Within DFT (PBEsol), the (010) face of lithium tantalum niobium oxide Li₂TaNbO₆ [Amm2] (film thickness 9.8 Å) is found to have an E_vac − E_CBM of 4.50 eV.

The (001) face of tungsten ruthenium oxide WRuO₄ [P4̄2₁m] (film thickness 11.3 Å) was studied in r2SCAN meta-GGA, where its E_vac − E_CBM equals 5.35 eV.

The (010) face of hafnium zirconate (HfZrO₄) [P2₁/m] (film thickness 3.6 Å) was studied in HSE06@PBE, where its E_vac − E_CBM equals 1.93 eV.

Within PBEsol+D3, the (11-20) surface of MgZn4S4Se [R3m] (5.9 Å film) is found to have an E_vac − E_CBM of 3.13 eV.

The (100) face of hafnium titanate (HfTiO₄) [C2/m] (film thickness 15.0 Å) was studied in PW91, where its E_vac − E_CBM equals 4.12 eV.

The (110) face of cubic strontium difluoride [Fm3̄m] (film thickness 6.1 Å) was studied in HSE06@PBE, where its E_vac − E_CBM equals 0.83 eV.

The (112̄0) face of In₃Al₂P₃As₂ [R3m] (film thickness 4.1 Å) was studied in DFT (PBEsol), where its E_vac − E_CBM equals 3.71 eV.

The (101) face of hafnium(IV) oxide (HfO₂) [P4₂/nmc] (film thickness 11.7 Å) was studied in DFT (PBEsol), where its E_vac − E_CBM equals 2.66 eV. In the lab, HfO2 (phase not stated) shows an electron affinity of 2.7 eV.

Within DFT (PBE), the (010) surface of HfSiO4 [Cmmm] (13.1 Å film) is found to have an E_vac − E_CBM of 5.45 eV.

Within DFT-LDA, a sheet of MoO2Br2 [Cc] (2 layers) is found to have an E_vac − E_CBM of 5.89 eV.

An isolated sheet of MoSeTe [P6₃mc] (3-layer slab) was studied in HSEsol (remark: doubtful), where its E_vac − E_CBM equals 5.42 eV.

Within DFT (PBEsol), the (112̄0) face of aluminum gallium magnesium oxide AlGaMgO₄ [R3m] (film thickness 4.7 Å) is found to have an E_vac − E_CBM of 3.70 eV.

The (111) face of α-dilithium oxide (film thickness 16.0 Å) was studied in DFT (PBE), where its E_vac − E_CBM equals 0.98 eV.

Within r2SCAN+D3(BJ), an isolated sheet of cadmium dichloride (CdCl₂) [R3̄m] (3-layer slab) is found to have an E_vac − E_CBM of 4.09 eV.

An isolated sheet of GeBi₂Se₂Te₂ [R3m] (2-layer slab) was studied in DFT-LDA (remark: doubtful), where its E_vac − E_CBM equals 5.28 eV.

A slab model of the (112̄0) surface of scandium yttrium nitride ScYN₂ (≈8 Å thick, Sc → Ga substitution at the outermost Sc sites) was studied in DFT (PBE), where its E_vac − E_CBM equals 2.07 eV.

Within WC, an isolated sheet of diantimony triselenide (Sb₂Se₃) is found to have an E_vac − E_CBM of 4.38 eV.

Within DFT (PBE), the (11-20) surface of In3P2As [P3m1] (8.4 Å film) is found to have an E_vac − E_CBM of 3.99 eV.

The (112̄0) face of indium gallium phosphide In₄GaP₅ [R3m] (film thickness 8.3 Å) was studied in HSE06 hybrid DFT, where its E_vac − E_CBM equals 3.71 eV.

An isolated sheet of indium gallium selenide InGaSe₂ was studied in DFT-LDA (remark: doubtful), where its E_vac − E_CBM equals 4.98 eV.

The (010) face of Cd₃SSeTe [Imm2] (film thickness 8.9 Å) was studied in PW91, where its E_vac − E_CBM equals 4.30 eV.

Within DFT-LDA, a sheet of TlF-I [P4/nmm] (2 layers) is found to have an E_vac − E_CBM of 2.83 eV.

An isolated sheet of gallium monoselenide (GaSe) was studied in DFT (PBE), where its E_vac − E_CBM equals 4.00 eV.

The (112̄0) face of potassium platinum carbide K₂PtC₂ [P3̄m1] (film thickness 5.2 Å) was studied in DFT (PBE), where its E_vac − E_CBM equals 0.68 eV.

An isolated sheet of tungsten molybdenum sulfide WMoS₄ [Pm] (2-layer slab) was studied in revTPSS (remark: doubtful), where its E_vac − E_CBM equals 4.15 eV.

Within r2SCAN meta-GGA, the (010) surface of In3Al2P2As3 [Cm] (8.3 Å film) is found to have an E_vac − E_CBM of 3.88 eV.

The (11-20) surface of MnZnSe2 [P3m1] (6.1 Å film) was studied in DFT-LDA, where its E_vac − E_CBM equals 4.62 eV.

The (110) face of B3 magnesium selenide (film thickness 10.5 Å) was studied in DFT (PBE), where its E_vac − E_CBM equals 3.48 eV.

Within HSE06 hybrid DFT, the (110) face of zinc-blende boron monophosphide (film thickness 4.8 Å) (remark: doubtful: the step to a band edge, which was taken from another method's bands, may not hold here) is found to have an E_vac − E_CBM of 5.88 eV.

Within HSE03, the (10-11) surface of trigonal Te [P3121] (9.5 Å film) (remark: doubtful: the step to a band edge, which was taken from another method's bands, may not hold here) is found to have an E_vac − E_CBM of 4.45 eV. As measured, Te (P3121) has an electron affinity of 4.6 eV.

The (11-20) surface of GaAlNP [P3m1] (5.3 Å film) was studied in DFT (PBEsol), where its E_vac − E_CBM equals 4.42 eV.

An isolated sheet of molybdenum tungsten selenide MoWSe₄ [C2/m] (2-layer slab) was studied in DFT (PBE), where its E_vac − E_CBM equals 3.85 eV.